Task: estimate the HISS result for IrCo6Pt in P-6m2.
Answer: magnetic moment per atom 1.66 μB/atom